Simulation summary

Compound & Symmetry & System & Method & Remark & Formation energy [eV] \\
\hline
WMoSe4 & P-6m2 & neutral Se interstitial, 24-atom cell, from the pure elements & PBE & doubtful: it includes the strain energy of another functional's geometry & 3.5 \\
rock-salt ZrC & Fm-3m & neutral Zr interstitial, 54-atom cell, Zr-rich & MACE-MPA-0 (machine-learned potential) & - & 9.5 \\